DFT results

## Mg<sub>2</sub>VBr<sub>6</sub> [#12]
r2SCAN+U+rVV10 results
d<sub>NN</sub>(V–Br): 2.65 Å
d<sub>NN</sub>(Mg–Br): 2.67 Å